Calculated properties

## vanadium(III) oxyfluoride (VOF) (P21/c)
r2SCAN+U results
largest local moment: 1.56 Bohr magnetons
J_s: 0.00 T
energy change from FM to the most stable non-FM ordering: -11.4 meV per magnetic atom

## intermetallic V5MnNi2 (P-4m2)
r2SCAN results
largest local moment: 2.77 Bohr magnetons
J_s: 0.00 T
magnitude of the spin polarisation of the Fermi-level density of states: 0.00 %

## tantalum chromium boride Ta4Cr5B8 (I4/m)
r2SCAN results
remark: the magnetic order is undecided
largest local moment: 0.95 Bohr magnetons
J_s: 0.00 T
magnitude of the spin polarisation of the Fermi-level density of states: 0.00 %
energy change from FM to the most stable non-FM ordering: -3 meV per magnetic atom

## V5Mn2Zn3 (P4/mmm)
r2SCAN results
remark: the magnetic order is undecided
largest local moment: 2.39 Bohr magnetons
J_s: 0.02 T
magnitude of the spin polarisation of the Fermi-level density of states: 2 %

## CuTiO2(TeO3) (Pna21)
r2SCAN+rVV10 results
largest local moment: 0.65 Bohr magnetons
J_s: 0.00 T
energy change from FM to the most stable non-FM ordering: -14 meV per magnetic atom

## intermetallic Mn2Ir (Cmcm)
r2SCAN results
largest local moment: 3.68 Bohr magnetons
J_s: 0.00 T
magnitude of the spin polarisation of the Fermi-level density of states: 0.00 %
energy change from FM to the most stable non-FM ordering: -404.4 meV per magnetic atom

## intermetallic Ti5Mn8 (Cm)
r2SCAN results
largest local moment: 3.38 Bohr magnetons
J_s: 0.13 T
magnitude of the spin polarisation of the Fermi-level density of states: 1 %

## intermetallic Sc3Nb2Fe8Zn2 (I-4)
r2SCAN results
largest local moment: 2.47 Bohr magnetons
J_s: 0.72 T
magnitude of the spin polarisation of the Fermi-level density of states: 24 %

## copper(II) oxide (CuO) (P42/m)
r2SCAN results
largest local moment: 0.62 Bohr magnetons
J_s: 0.00 T
expt.: CuO (C2/c): ordered moment 0.65 μB (for Cu)

## cobalt protactinium oxide CoPaO4 (I41/amd)
r2SCAN results
largest local moment: 2.75 Bohr magnetons
J_s: 0.00 T
energy change from FM to the most stable non-FM ordering: -32.8 meV per magnetic atom

## intermetallic Pt2NiIn (I4/mmm)
r2SCAN results
largest local moment: 0.90 Bohr magnetons
J_s: 0.00 T
magnitude of the spin polarisation of the Fermi-level density of states: 0.00 %
energy change from FM to the most stable non-FM ordering: -17 meV per magnetic atom

## Sc4O (Cmce)
r2SCAN results
remark: the magnetic order is undecided
largest local moment: 0.23 Bohr magnetons
J_s: 0.30 T
magnitude of the spin polarisation of the Fermi-level density of states: 50 %
energy change from FM to the most stable non-FM ordering: 3 meV per magnetic atom

## bismuth manganese rhodium selenide BiMnRhSe4 (R3m)
r2SCAN+rVV10 results
largest local moment: 4.32 Bohr magnetons
J_s: 0.00 T
energy change from FM to the most stable non-FM ordering: -4 meV per magnetic atom

## Li2Mn2GeO5 (P21)
r2SCAN results
largest local moment: 3.89 Bohr magnetons
J_s: 0.00 T
energy change from FM to the most stable non-FM ordering: -101 meV per magnetic atom

## hafnium molybdenum oxide HfMo3O6 (P21/c)
r2SCAN results
largest local moment: 0.21 Bohr magnetons
J_s: 0.00 T
magnitude of the spin polarisation of the Fermi-level density of states: 6 %

## ZnCoF6 (Fm-3m)
r2SCAN results
largest local moment: 3.36 Bohr magnetons
J_s: 0.00 T
energy change from FM to the most stable non-FM ordering: -32.5 meV per magnetic atom